DFT results

rev-vdW-DF2//r²SCAN+rVV10 run on W(110), with half a layer of O in threefold hollows (2×1), reaction HfCl4 → HfCl3* + Cl* at a full inhibitor layer of butanethiol (bound by BuSH → C4H9S* + ½ H2; 5.3 per nm²), 1.70 nm² cell (remark: not checked against measurements; from a constrained structure, not a true saddle) finished: apparent barrier (transition state vs. separated reactants) = 4.51 eV, E_a from the adsorbed state = 4.84 eV
optB88-vdW//r²SCAN+rVV10 run on clean Cu(111), reaction Ru(EtCp)(dmpd) → C14H19Ru* + H* (by C-H scission; Ru(EtCp)(dmpd) = (2,4-dimethylpentadienyl)(ethylcyclopentadienyl)ruthenium) at a full inhibitor layer of acetylacetone (enol) (bound by Hacac → C5H7O2* + ½ H2; 2.7 per nm²), less one molecule per cell,, 1.48 nm² periodic slab model (remark: not checked against measurements; the inhibitors move aside, over an unknown barrier) finished: apparent barrier (transition state vs. separated reactants) = 0.48 eV, E_a from the adsorbed state = 1.79 eV, ΔE_TS = E_TS(with inhibitor) − E_TS(without inhibitor), best site on each surface = 0.30 eV, ΔE_r for forming the adsorbed products from the non-interacting reactants = -0.33 eV
optB88-vdW//r²SCAN+rVV10 run on bare TiN(100), reaction [C11H19O2]* + Ru(EtCp)2 → EtCp* + [C11H19O2]Ru(EtCp)* (Ru(EtCp)2 = bis(ethylcyclopentadienyl)ruthenium) at a full inhibitor layer of 2,2,6,6-tetramethyl-3,5-heptanedione (enol) (bound by Hthd → C11H19O2* + ½ H2; 1.7 per nm²), less one molecule per cell,, 1.78 nm² cell (remark: not checked against measurements; from a constrained structure, not a true saddle; its electronic state is in doubt) finished: apparent barrier (transition state vs. separated reactants) = 3.98 eV, E_a from the adsorbed state = 5.54 eV
r²SCAN+rVV10 run on surface-hydroxylated (-111)-oriented monoclinic HfO2 carrying 2.3 terminally bound and 2.3 bridged OH per nm², reaction Hf(NMe2)4 → Hf(NMe2)3* + NMe2* (Hf(NMe2)4 = tetrakis(dimethylamido)hafnium) at a full inhibitor layer of aniline (bound by aniline + OH* → C6H6N* + H2O; 4.6 per nm²), 1.31 nm² periodic slab model (remark: not checked against measurements; from a constrained structure, not a true saddle; the inhibitors move aside, over an unknown barrier) finished: apparent barrier (transition state vs. separated reactants) = 11.38 eV, E_a from the adsorbed state = 12.03 eV, ΔE_TS = E_TS(with inhibitor) − E_TS(without inhibitor), best site on each surface = 13.67 eV
optB88-vdW//r²SCAN+rVV10 run on clean Ru(0001), reaction HfCp(NMe2)3 → C11H22HfN3* + H* (by C-H scission; HfCp(NMe2)3 = (cyclopentadienyl)tris(dimethylamido)hafnium) at a full inhibitor layer of benzenethiol (bound by PhSH → C6H5S* + ½ H2; 1.9 per nm²), less one molecule per cell,, 1.57 nm² periodic slab model (remark: not checked against measurements; an unconfirmed saddle; the inhibitors move aside, over an unknown barrier) finished: apparent barrier (transition state vs. separated reactants) = -0.99 eV, E_a from the adsorbed state = 0.55 eV, ΔE_TS = E_TS(with inhibitor) − E_TS(without inhibitor), best site on each surface = 1.19 eV
rev-vdW-DF2//r²SCAN+rVV10 run on amorphous SiO2 surface with an OH density of 4.1 nm⁻², reaction O-H* + Hf(NMe2)4 → O-Hf(NMe2)3* + HNMe2 (Hf(NMe2)4 = tetrakis(dimethylamido)hafnium) at a full inhibitor layer of (dimethylamino)dimethyl(octyl)silane (bound by SiMe2(nOct)(NMe2) + H* → SiC10H23* + C2H7N; 2.8 per nm²), less one molecule per cell,, 1.45 nm² periodic slab model (remark: not checked against measurements; one patch of a glass that a learned potential made; the reference layer relaxed to a lower form; the slab has a lower form) finished: apparent barrier (transition state vs. separated reactants) = 0.02 eV, E_a from the adsorbed state = 0.77 eV, ΔE_r for forming the adsorbed products from the non-interacting reactants = -1.00 eV, ΔE, separated reactants → separated products = -0.66 eV